Crystal & Symmetry & lab value & Functional & Electron band mass [m_e] \\
\hline
cubic Cu$_4$TiTe$_4$ & P-43m & - & r²SCAN+rVV10 & 2.76 \\
TeS7 & Cm & - & r2SCAN & 1.03 \\
hexagonal Ba$_3$(BO$_3$)P & P6$_3$/mmc & - & r2SCAN & 1.04 \\
trigonal As$_2$Te$_3$ (arsenic telluride) & P-3m1 & As2Te3 (C2/m): electron mass 0.36 m_e (300 K) & r2SCAN & 0.10 \\
Ba2InNbO6 & Fm-3m & - & r2SCAN & 2.43 \\
cubic ordered Mg$_{0.75}$Zn$_{0.25}$O & Pm-3m & - & r2SCAN & 0.31 \\
delafossite CuGaO2 & R-3m & - & r2SCAN & 0.50 \\
SiAs & P63/mmc & - & r²SCAN+rVV10 & 0.36 \\
ScHS & P-6m2 & - & r²SCAN+D4 & 0.87 \\
orthorhombic LuSI & Pmmn & - & r2SCAN & 0.68 \\
trigonal LiCu$_5$Br$_6$ & P3m1 & - & r2SCAN & 0.35 \\
monoclinic BaTeO$_3$ (barium tellurite) & P2$_1$/m & - & r2SCAN & 2.12 \\